Within r2SCAN+rVV10, cubic TiC(100) grown on tetragonal CuBSe2(110) is found to have a shortest interatomic distance across the interface of 1.95 angstrom and an interface dipole of -0.44 eV. the 3C-SiC(110)–HfSi2 interface was studied in DFT (r2SCAN), where its interfacial energy equals 2.18 J/m^2. the 3C-SiC(001)–YAs interface was studied in r2SCAN with HSE06 band edges (remark: this method failed its lab check), where its Schottky barrier Φ_n equals 0.99 eV and its Schottky barrier Φ_p equals 1.24 eV. Within r2SCAN+rVV10, orthorhombic V3B4(112) grown on monoclinic ZrO2(11-1) (remark: this method failed a lab check: work of separation) is found to have a work of separation (WoS) of 1.68 J/m^2.